Crystal & Space group & System & Theory & Result \\
\hline
Al4PAs2Sb & R3m & +1% uniaxial strain along [0001] & DFT-PBEsol & strain-induced change in total energy 0.863 meV atom⁻¹; uniaxial tensile stress (negative in compression) 1.199 GPa \\
Mg6SeTe5 & Cmmm & +1.6% biaxial strain in the (001) plane & DFT-PBEsol & strain-induced change in total energy 4.144 meV atom⁻¹; average in-plane stress (tensile positive) 1.613 GPa \\